- dissociation of adsorbed AlI2 into adsorbed AlI and I on the Al/Ir-terminated IrAl(110) surface: rev-vdW-DF2 (remark: DFT didn't follow the whole path) length of the breaking Al-I bond in the transition state 2.91 Å, transition-state imaginary-mode wavenumber with immobile slab atoms, sign dropped 20 1/cm, net adsorbate charge at the transition state from Bader analysis 0.74 e, change in forward activation energy on including zero-point energy 0.00 eV
- amorphous In-Ga-Zn-O (In:Ga:Zn = 5:1:6), O atom (neighbours In at 2.10 Å (which has 5 O), In at 2.10 Å (5 O), In at 2.19 Å (5 O), In at 2.60 Å (6 O)), quenched structure 1, no defects, broadening of 1 eV, energy axis shifted so the ZnO peak matches experiment: r2SCAN with a full core hole (remark: such values missed their lab check; a learned potential made the glass) O K-edge absorption onset at a cross section of 0.25 Mb 531.32 eV, O K-edge absorption centroid position in the 528–548 eV window 538.41 eV, position of the 1st of 4 absorption peaks at the O K edge 532.8 eV, O K-edge XAS peak position (peak 2 of 4) 538.0 eV, O K-edge absorption peak energy (3rd of 4 peaks) 539.3 eV, energy position of peak 4 of 4 in the O K-edge X-ray absorption near-edge structure 542.9 eV
- dissociation of adsorbed Ti(C2H5)F3 into adsorbed TiF3 and C2H5 on the Al-terminated Al3Ti(110) surface: harmonic transition-state theory on optB88-vdW//rev-vdW-DF2 (remark: the same calculation in rev-vdW-DF2 missed its lab check on barriers) log₁₀ of the forward rate constant k_f (s⁻¹) at 200 °C 3.7, log₁₀ of the forward rate constant k_f (s⁻¹) at 300 °C 5.5, log₁₀ of the forward rate constant k_f (s⁻¹) at 400 °C 6.8, log₁₀(k_−1/s⁻¹), reverse step, per site with θ = 1 for each reacting adsorbate, T = 300 °C 9.4
- monoclinic HfO2 (P2_1/c), F_O center, charge 0, spin 1/2, on the O site with 3 Hf at a mean 2.08 Å, about C1 symmetry, nucleus: Hf with 7 O at 2.06 to 2.28 Å, 3.27 Å from the atom with the most spin: DD-PBE0 on HSE06 geometries N↑ − N↓ in the atom's Voronoi cell 0.085 electrons
- wet-chemical oxidation of the Ge-H bond in Ge(OH)3-H with aqueous PAA (peracetic acid), microsolvated by 3 additional H2O, c(etchant) = 1 mol/L, oxidation in multiple steps: LC-ωPBE-D3(BJ)/SMD//B3LYP-D4 (remark: this method missed its lab check; the change with temperature is unreliable; B3LYP-D4 and ωB97M-V disagree, so the saddle may be misplaced; ωB97M-V's barriers for Ge and SiGe are far above those from measured etch rates) log10 k (Eyring, per bond, k in s⁻¹, 80 °C, 1 M etchant) -11.8
- α-cristobalite SiO2(101) with 4.9 single silanols per nm², band of the bend of OH bonded to Si (mixed with the Si-O stretch of OH bonded to Si; the lower in wavenumber of 2 such; 3 modes per cell) at the reacting site before the step O-H* + Si(nPr)Cl3 → O-Si(nPr)Cl2* + HCl, 1.6 nm² cell: rev-vdW-DF2 (remark: such values missed their lab check in r2SCAN+rVV10) mean harmonic wavenumber weighted by IR intensity 899 1/cm
- InGaZnO4 (amorphous, low density, 5.24 g/cm³), In atom (bonded to 5 O; to 6 O without the defect; 3.78 Å from the defect) at an O vacancy (charge +2; the missing O was bonded to 2 In and 1 Zn; nearest metals In at 2.0 Å, In at 2.1 Å, Zn at 2.3 Å, Ga at 3.1 Å and Zn at 3.2 Å): HSE06 on r2SCAN geometries (remark: such values missed their lab check, which had only other elements; a learned potential made the glass; includes a lasting rearrangement of the glass) QCC C_Q for In-115 -153 MHz
- gas-phase reaction Ti(MeCp)(OiPr)3 → Ti(MeCp)(OiPr)2 + OiPr: a collision-limit estimate on r2SCAN-D4//PBE0-D3(BJ) (remark: not checked against measurements) upper bound on log10(k∞/s⁻¹) at 200 °C -20.8, upper bound on log10(k∞/s⁻¹) at 300 °C -13.6, upper bound on log10(k∞/s⁻¹) at 400 °C -8.6
- W-doped Σ5 (001) twist grain boundary of bcc Mo, substitutional at Mo site, 2.01 solute atoms/nm²: r2SCAN + Landauer transport (remark: this method missed its lab check on pure metals' clean boundaries; the solute hardly binds there; the solute's site lies off the boundary plane; may not be converged) increase in resistance-area product over the clean boundary 0.020 fΩ m², areal resistance 1.14 fΩ m², mean electron reflection probability 58.4 %, ballistic Landauer conductance per unit area 0.5140 ×10¹⁵ S/m²
- a-Al2O3 with OH coverage of 7.2 nm⁻², surface O atom (bonded to H and 2 Al; accepting an H bond from O, donating an H bond to F; 2.4 Å below the adsorbate-free surface's top heavy atom) beside reacted MoF6 (split into F5MoO (with O from the slab, with no bond to the surface) and F (on Al)), areal coverage of 0.90 per square nanometer: HSE06 ΔSCF on r2SCAN+rVV10 geometries (remark: its lab check passed, but had no case like this; one small patch, and a learned potential made the glass; the surface is metastable, as it has a lower form; includes a rearrangement of the slab; other products may be lower) O 1s binding energy (referenced to the vacuum level of the adsorbate-free surface, calibrated to one measured line) 538.60 eV, O 1s BE shift from the substrate signal 2.61 eV
- the gas-phase reaction SiMe2(OMe)2 → SiMe(OMe)2 + Me: CCSD(T)//PBE0-D3(BJ) bond dissociation energy at 298 K (as an enthalpy) 398.9 kJ mol⁻¹
- anatase TiO2 supercell of 8 formula units with 1 In and 1 Sb substituting for Ti, relaxed to zero stress, lowest-energy configuration sampled, SG P1, axes as in ideal anatase, a ≤ b: DFT-LDA (remark: not checked against measurements; includes local shifts around the defects) average polar displacement of Ti along a 0.009 Å, mean Ti polar displacement along the b axis 0.006 Å, polar displacement parallel to c averaged over titanium sites 0.007 Å
- RuAl (Pm-3m), free-standing 1.9 nm thick (110) film, 9 atomic layers: RPBE on rescaled r2SCAN geometries (remark: functionals differ widely on its moments) N(E_F) 0.951 states/(eV atom)
- gas-phase reaction Ir(iPr-amd)(CO)2 + NH3 → Ir(NH2)(CO)2 + HiPr-amd, iPr-amd: N,N'-diisopropylacetamidinato: PBE0-D3(BJ) imaginary frequency of the transition state (absolute value) 1087 1/cm, N-H distance of the breaking bond at the TS 1.261 Å, Ir-N distance of the breaking bond at the TS 3.160 Å, internuclear distance of the partially formed N-H bond in the activated complex 1.299 Å, internuclear distance of the partially formed Ir-N bond in the activated complex 2.087 Å
- gaseous RhCp(NMe3), name: (cyclopentadienyl)(trimethylamine)rhodium: ωB97M-V//ωB97X-D3(BJ) (remark: a ground state's spin is unsure; the ion is at best metastable) Rh 4d weight in the excess-electron MO of the relaxed anion 51 %, Rh 5s weight in the excess-electron MO of the relaxed anion 33 %, C 2p weight in the excess-electron MO of the relaxed anion 9 %, √⟨r²⟩ of the excess-electron orbital at the anion's equilibrium structure 2.0 Å
- C (Fd-3m), O on C's site, in its lowest form at each charge: HSE minimum eigenvalue of the elastic dipole tensor P(q = +1), electron chemical potential at the VBM (positive for a defect that expands the host) 0.1 eV, elastic dipole P_mid (intermediate eigenvalue, positive for outward expansion of the crystal), charge +1, E_F = VBM 0.1 eV, P_1 in the +1 charge state for E_F = E_v (elastic dipole principal values ordered P_1 ≥ P_2 ≥ P_3, positive for dilatation of the crystal) 22.9 eV
- Mo_5/TaC(100) (clean surface), lowest total energy among the structures sampled, no cluster-surface reaction: GGA-PBEsol (remark: the same calculation in r2SCAN+rVV10 missed its lab check) −E_form per atom of the adsorbed cluster, relative to isolated adatoms (positive = stable) 1.76 eV, adatom detachment energy (one atom, final state an isolated adatom) 1.47 eV, formation energy per atom relative to the bulk metal 1.37 eV, binding energy per atom relative to free atoms (positive = bound) 5.75 eV, energy required to break up into separate 3- and 2-atom clusters on the surface 2.40 eV
- binding of Cl⁻ to [GaCl(H2O)5]²⁺ in aqueous solution to form [GaCl2(H2O)4]⁺ and H2O: ωB97M-V/SMD//B3LYP-D4 with no outer waters (remark: this method missed its lab check; the method's mean absolute error on like measurements is 8.1 log units) log stability constant (log₁₀ K) at 25 °C 11.2, standard free energy of reaction (ΔG°_r, 25 °C) -64.1 kJ mol⁻¹
- the reaction Al(acac)(CH3)* → Al(acac)* + CH3* on Al-terminated θ-CuAl2(001) precovered with 10.9 O per nm², 1.46 nm² cell, acac: acetylacetonate: rev-vdW-DF2 (remark: this method missed its lab check on clean surfaces' barriers; the surface itself rearranges; the layer rearranges into a lower form than its reference; an adsorbed state may be short-lived; the layer has a lower arrangement that the search missed; the barrier may be too high, as the path starts above the reactants' lowest state; counts from the reactant's rearranged layer; the top may be too high, as its layer is in a higher form than the reactant's; may include a further rebuilding of the surface; the path may rise further; only an estimate, as no saddle converged) activation barrier for the back reaction starting from separately adsorbed products 2.24 eV
- organosilicate glass (SiCOH) with CH3/Si = 2/3 (Si27C18O45H54 model), reaction Si-CH3 + HF → Si-F + CH4 of one molecule with one Si-CH3 bond, at one 1.83 Å bond picked for a low transition state, with the attacked Si bonded to 3 O and 1 C, and the leaving C to 3 H and 1 Si at angles of 110°, 111° and 113° to the bond, before the molecule comes: r2SCAN+rVV10 (remark: the glass is a bond-switching model) Bader charge on Si at the site of attack 3.15 e, Bader effective charge of the departing C atom -0.80 e
- O vacancy close to the o-Hf0.5Zr0.5O2(100)/a-SiO2 heterointerface, in orthorhombic Hf0.5Zr0.5O2, 3.0 Å from interface 1, at a mixed 2Hf/2Zr coordinated site: HISS (remark: one site in one model; the same calculation in HSE06 missed its lab check) effective correlation energy U (negative for negative-U behavior), charge state 0 0.96 eV, effective correlation energy U (negative for negative-U behavior), charge state -1 0.27 eV
- freestanding ZrO2 membrane with (010) faces and 6 cation layers, derived from the monoclinic P21/c polymorph, pristine surface, (1×2) cell: r2SCAN+rVV10 (remark: not checked against measurements) layer-averaged cation Bader charge (cation layer 1 from the surface, mean of top and bottom) 2.62 e, layer-averaged cation Bader charge (cation layer 2 from the surface, mean of top and bottom) 2.66 e, layer-averaged cation Bader charge (cation layer 3 from the surface, mean of top and bottom) 2.67 e
- free-standing GaS monolayer with an Ti adatom: rev-vdW-DF2 most stable charge state for E_F at midgap 0.00 e
- orthorhombic Si2Ti (Fddd), bound O–vacancy pair, with the vacancy on the Ti site,, O in 2-fold Si coordination: PBEsol on rescaled r2SCAN geometries (remark: not checked against measurements) ZPE-uncorrected E_bind(O_i–vacancy) with attraction taken as positive 1.50 eV, E_b(O–vacancy) for interstitial O (positive = bound, incl. r²SCAN ZPE) 1.51 eV
- isolated system of one neutral silicon atom and one neutral molybdenum atom, lowest-energy spin-unrestricted solution found: scalar-relativistic LDA (remark: unlike r2SCAN's) net number of unpaired electrons at 1.4 Å 2, net number of unpaired electrons at 1.5 Å 2, net number of unpaired electrons at 1.6 Å 2, net number of unpaired electrons at 1.8 Å 2, net number of unpaired electrons at 2 Å 2
- gas-phase dissociative ionization e⁻ + Ta(NEtMe) → Ta⁺ + NEtMe + 2 e⁻: PBE0-D3(BJ)//ωB97X-D3(BJ) (remark: not checked against measurements; an atom's spin-orbit lowering may be too small) thermochemical threshold E_th(0 K) 10.93 eV
- the gas-phase reaction Ti(MeCp)(OMe)3 → Ti(MeCp)(OMe)2 + OMe: ωB97M-V//PBE0-D3(BJ) (remark: not checked against measurements; unsure, as CCSD(T) disagrees) bond dissociation energy at 298 K (as an enthalpy) 333.6 kJ mol⁻¹, Gibbs free energy change of the reaction at 298 K and 1 bar 280 kJ mol⁻¹, Gibbs free energy change of the reaction at 500 K and 1 bar 241 kJ mol⁻¹, Gibbs free energy change of the reaction at 700 K and 1 bar 202 kJ mol⁻¹
- the gas-phase reaction Co(CO)2(NO)(CNMe) → Co(CO)(NO)(CNMe) + CO, CNMe: methyl isocyanide: a collision-limit estimate on ωB97M(2)//PBE0-D3(BJ) (remark: not checked against measurements; the functionals disagree widely; far from the other functionals) upper bound on log10(k∞/s⁻¹) at 200 °C -9.6, upper bound on log10(k∞/s⁻¹) at 300 °C -4.7, upper bound on log10(k∞/s⁻¹) at 400 °C -1.2
- B4-type AlN with 16.7% of its cation sites occupied by B, columnar dopant ordering along the c axis, Al40B8N48 cell at its equilibrium lattice parameters: GGA-PBEsol open-circuit LA velocity along c, v_L^D 10.86 km s⁻¹
- gas-phase reaction BH3(NMe3) → BH3 + NMe3: a collision-limit estimate on CCSD(T)//PBE0-D3(BJ) (remark: not checked against measurements) upper bound on log10(k∞/s⁻¹) at 200 °C 1.2, upper bound on log10(k∞/s⁻¹) at 300 °C 4.2, upper bound on log10(k∞/s⁻¹) at 400 °C 6.3
- bond scission in CH2* yielding CH* + H* on hexagonal MoSi2(10-11) terminated by Si atoms: harmonic transition-state theory on rev-vdW-DF2 (remark: this method missed its lab check on barriers) log₁₀ of the forward rate constant k_f (s⁻¹) at 200 °C 5.8, log₁₀ of the forward rate constant k_f (s⁻¹) at 300 °C 7.1, log₁₀ of the forward rate constant k_f (s⁻¹) at 400 °C 8.0, log₁₀(k_−1/s⁻¹), reverse step, per site with θ = 1 for each reacting adsorbate, T = 300 °C 7.4
- cubic Sc2O3 (Ia-3), vacancy of Sc next to interstitial H, in its lowest form at each charge: HSE (remark: not checked against measurements) ΔE_f (q = 0) at a hydrostatic volume change ΔV/V_0 = -1.5% 75 meV, ΔE_f (q = 0) at a hydrostatic volume change ΔV/V_0 = +1.5% -94 meV, strain-induced change in formation energy of the defect in charge state 0, most favourable orientation, (001) biaxial strain of -2% -90 meV, strain-induced change in formation energy of the defect in charge state 0, most favourable orientation, (001) biaxial strain of +2% -276 meV, formation energy at -1% strain under [110] uniaxial stress relative to the unstrained crystal, charge state 0, energetically most favourable orientation -70 meV, formation energy at +1% strain under [110] uniaxial stress relative to the unstrained crystal, charge state 0, energetically most favourable orientation -80 meV